Simulation summary

* ZnGaInO$_4$ (P2/m), N interstitial defect (N$_{\mathrm{i}}$), Ga and Zn ordered in rows, charge 0, spin 1/2, about Cs symmetry, nucleus: In with 5 O at 2.16 to 2.19 Å and 1 N at 2.18 Å, 2.18 Å from the atom with the most spin: DD-PBE0 on HSE06 geometries (remark: the isotropic part lacks core polarization) Fermi contact hyperfine parameter a of ¹¹⁵In -136 MHz, ¹¹⁵In dipolar hyperfine coupling T (A∥ = A$_{iso}$ + 2T) -3.77 MHz